Simulation summary

## gas-phase reaction MnF → Mn + F
a collision-limit estimate on PBE0-D3(BJ) results
remark: not checked against measurements
log10 of an upper bound on the high-pressure rate constant in s⁻¹ (200 °C): -36.2
log10 of an upper bound on the high-pressure rate constant in s⁻¹ (300 °C): -27.3
log10 of an upper bound on the high-pressure rate constant in s⁻¹ (400 °C): -21.1

## the gas-phase reaction Se(iBu)2 → Se(iBu) + iBu
a collision-limit estimate on ωB97M(2)//PBE0-D3(BJ) results
remark: not checked against measurements
log10 of an upper bound on the high-pressure rate constant in s⁻¹ (200 °C): -10.1
log10 of an upper bound on the high-pressure rate constant in s⁻¹ (300 °C): -4.7
log10 of an upper bound on the high-pressure rate constant in s⁻¹ (400 °C): -0.9

## gas-phase reaction [AlCl2(OEt)]2 → 2 AlCl2(OEt)
a collision-limit estimate on CCSD(T)//PBE0-D3(BJ) results
remark: not checked against measurements
log10 of an upper bound on the high-pressure rate constant in s⁻¹ (200 °C): -11.6
log10 of an upper bound on the high-pressure rate constant in s⁻¹ (300 °C): -5.9
log10 of an upper bound on the high-pressure rate constant in s⁻¹ (400 °C): -1.8

## gas-phase reaction Ga(tBu)Cl2 → GaCl2 + tBu
a collision-limit estimate on PBE0-D3(BJ) results
remark: not checked against measurements
log10 of an upper bound on the high-pressure rate constant in s⁻¹ (200 °C): -8.5
log10 of an upper bound on the high-pressure rate constant in s⁻¹ (300 °C): -3.6
log10 of an upper bound on the high-pressure rate constant in s⁻¹ (400 °C): -0.2

## gas-phase reaction InCl2(NEtMe) → InCl(NEtMe) + Cl
a collision-limit estimate on CCSD(T)//PBE0-D3(BJ) results
remark: not checked against measurements
log10 of an upper bound on the high-pressure rate constant in s⁻¹ (200 °C): -21.3
log10 of an upper bound on the high-pressure rate constant in s⁻¹ (300 °C): -14.5
log10 of an upper bound on the high-pressure rate constant in s⁻¹ (400 °C): -9.7

## gas-phase reaction AuMe3(SMe2) → AuMe3 + Me2S
a collision-limit estimate on PBE0-D3(BJ) results
remark: not checked against measurements
log10 of an upper bound on the high-pressure rate constant in s⁻¹ (200 °C): 5.6
log10 of an upper bound on the high-pressure rate constant in s⁻¹ (300 °C): 7.8
log10 of an upper bound on the high-pressure rate constant in s⁻¹ (400 °C): 9.4

## the gas-phase reaction Ta(tBu)Cl4 → TaCl4 + tBu
a collision-limit estimate on r²SCAN-D4//PBE0-D3(BJ) results
remark: not checked against measurements
log10 of an upper bound on the high-pressure rate constant in s⁻¹ (200 °C): 2.4
log10 of an upper bound on the high-pressure rate constant in s⁻¹ (300 °C): 5.4
log10 of an upper bound on the high-pressure rate constant in s⁻¹ (400 °C): 7.4

## gas-phase reaction Mg(SMe)2 → Mg(SMe) + SMe
a collision-limit estimate on r²SCAN-D4//PBE0-D3(BJ) results
remark: not checked against measurements
log10 of an upper bound on the high-pressure rate constant in s⁻¹ (200 °C): -14.4
log10 of an upper bound on the high-pressure rate constant in s⁻¹ (300 °C): -8.6
log10 of an upper bound on the high-pressure rate constant in s⁻¹ (400 °C): -4.6

## gas-phase reaction Co(C5Me5)2 → Co(C5Me5) + C5Me5
a collision-limit estimate on ωB97M-V//PBE0-D3(BJ) results
remark: not checked against measurements; a ground state's spin is unsure
log10 of an upper bound on the high-pressure rate constant in s⁻¹ (200 °C): -20.7
log10 of an upper bound on the high-pressure rate constant in s⁻¹ (300 °C): -13.4
log10 of an upper bound on the high-pressure rate constant in s⁻¹ (400 °C): -8.3

## gas-phase reaction BiH2(SiH3) → BiH2 + SiH3
a collision-limit estimate on r²SCAN-D4//PBE0-D3(BJ) results
remark: not checked against measurements
log10 of an upper bound on the high-pressure rate constant in s⁻¹ (200 °C): -5.1
log10 of an upper bound on the high-pressure rate constant in s⁻¹ (300 °C): -1.2
log10 of an upper bound on the high-pressure rate constant in s⁻¹ (400 °C): 1.5

## gas-phase reaction GaF3(OH2) → GaF3 + H2O
a collision-limit estimate on CCSD(T)//PBE0-D3(BJ) results
remark: not checked against measurements
log10 of an upper bound on the high-pressure rate constant in s⁻¹ (200 °C): 5.1
log10 of an upper bound on the high-pressure rate constant in s⁻¹ (300 °C): 7.0
log10 of an upper bound on the high-pressure rate constant in s⁻¹ (400 °C): 8.4

## gas-phase reaction SnH2(C2H4) → SnH2 + C2H4
a collision-limit estimate on r²SCAN-D4//PBE0-D3(BJ) results
remark: not checked against measurements
log10 of an upper bound on the high-pressure rate constant in s⁻¹ (200 °C): 9.1
log10 of an upper bound on the high-pressure rate constant in s⁻¹ (300 °C): 10.4
log10 of an upper bound on the high-pressure rate constant in s⁻¹ (400 °C): 11.3

## gas-phase reaction GeH2Cl2 → GeHCl2 + H
a collision-limit estimate on CCSD(T)//PBE0-D3(BJ) results
remark: not checked against measurements
log10 of an upper bound on the high-pressure rate constant in s⁻¹ (200 °C): -20.9
log10 of an upper bound on the high-pressure rate constant in s⁻¹ (300 °C): -14.2
log10 of an upper bound on the high-pressure rate constant in s⁻¹ (400 °C): -9.6

## gas-phase reaction ReCp(CO)2(CNMe) → ReCp(CO)2 + CNMe, CNMe: methyl isocyanide
a collision-limit estimate on ωB97M-V//PBE0-D3(BJ) results
remark: not checked against measurements
log10 of an upper bound on the high-pressure rate constant in s⁻¹ (200 °C): -12.7
log10 of an upper bound on the high-pressure rate constant in s⁻¹ (300 °C): -7.4
log10 of an upper bound on the high-pressure rate constant in s⁻¹ (400 °C): -3.7

## gas-phase reaction BF3(NMe3) → BF3 + NMe3
a collision-limit estimate on r²SCAN-D4//PBE0-D3(BJ) results
remark: not checked against measurements
log10 of an upper bound on the high-pressure rate constant in s⁻¹ (200 °C): 5.6
log10 of an upper bound on the high-pressure rate constant in s⁻¹ (300 °C): 7.9
log10 of an upper bound on the high-pressure rate constant in s⁻¹ (400 °C): 9.5

## gas-phase reaction Si(SiMe3)(NMe2)3 → Si(NMe2)3 + SiMe3
a collision-limit estimate on PBE0-D3(BJ) results
remark: not checked against measurements
log10 of an upper bound on the high-pressure rate constant in s⁻¹ (200 °C): -14.6
log10 of an upper bound on the high-pressure rate constant in s⁻¹ (300 °C): -8.5
log10 of an upper bound on the high-pressure rate constant in s⁻¹ (400 °C): -4.3

## the gas-phase reaction [Ga(SiH3)3]2 → 2 Ga(SiH3)3
a collision-limit estimate on ωB97M(2)//PBE0-D3(BJ) results
remark: not checked against measurements
log10 of an upper bound on the high-pressure rate constant in s⁻¹ (200 °C): 11.4

## gas-phase reaction SnH3(OEt) → SnH2(OEt) + H
a collision-limit estimate on r²SCAN-D4//PBE0-D3(BJ) results
remark: not checked against measurements
log10 of an upper bound on the high-pressure rate constant in s⁻¹ (200 °C): -15.6
log10 of an upper bound on the high-pressure rate constant in s⁻¹ (300 °C): -9.9
log10 of an upper bound on the high-pressure rate constant in s⁻¹ (400 °C): -5.9

## gas-phase reaction TeEtCl → TeCl + Et
a collision-limit estimate on ωB97M-V//PBE0-D3(BJ) results
remark: not checked against measurements; spin-orbit coupling is treated only roughly
log10 of an upper bound on the high-pressure rate constant in s⁻¹ (200 °C): -4.9
log10 of an upper bound on the high-pressure rate constant in s⁻¹ (300 °C): -0.8
log10 of an upper bound on the high-pressure rate constant in s⁻¹ (400 °C): 2.0

## gas-phase reaction AuMe3(C2Me2) → AuMe3 + butyne, C2Me2: 2-butyne, butyne: 2-butyne
a collision-limit estimate on r²SCAN-D4//PBE0-D3(BJ) results
remark: not checked against measurements
log10 of an upper bound on the high-pressure rate constant in s⁻¹ (200 °C): 8.7
log10 of an upper bound on the high-pressure rate constant in s⁻¹ (300 °C): 10.3
log10 of an upper bound on the high-pressure rate constant in s⁻¹ (400 °C): 11.4

## gas-phase reaction [Ba(NMe2)2]2 → 2 Ba(NMe2)2
a collision-limit estimate on ωB97M-V//PBE0-D3(BJ) results
remark: not checked against measurements
log10 of an upper bound on the high-pressure rate constant in s⁻¹ (200 °C): -5.5
log10 of an upper bound on the high-pressure rate constant in s⁻¹ (300 °C): -1.2
log10 of an upper bound on the high-pressure rate constant in s⁻¹ (400 °C): 1.7

## the gas-phase reaction Sn(NH2)3(NMe2) → Sn(NH2)3 + NMe2
a collision-limit estimate on ωB97M(2)//PBE0-D3(BJ) results
remark: not checked against measurements
log10 of an upper bound on the high-pressure rate constant in s⁻¹ (200 °C): -8.7
log10 of an upper bound on the high-pressure rate constant in s⁻¹ (300 °C): -3.7
log10 of an upper bound on the high-pressure rate constant in s⁻¹ (400 °C): -0.3

## the gas-phase reaction Si(NMe2)(OiPr)3 → Si(NMe2)(OiPr)2 + OiPr
a collision-limit estimate on r²SCAN-D4//PBE0-D3(BJ) results
remark: not checked against measurements
log10 of an upper bound on the high-pressure rate constant in s⁻¹ (200 °C): -32.7
log10 of an upper bound on the high-pressure rate constant in s⁻¹ (300 °C): -23.3
log10 of an upper bound on the high-pressure rate constant in s⁻¹ (400 °C): -16.7

## gas-phase reaction Sb(SiH3)3 → Sb(SiH3)2 + SiH3
a collision-limit estimate on CCSD(T)//PBE0-D3(BJ) results
remark: not checked against measurements
log10 of an upper bound on the high-pressure rate constant in s⁻¹ (200 °C): -8.8
log10 of an upper bound on the high-pressure rate constant in s⁻¹ (300 °C): -4.0
log10 of an upper bound on the high-pressure rate constant in s⁻¹ (400 °C): -0.7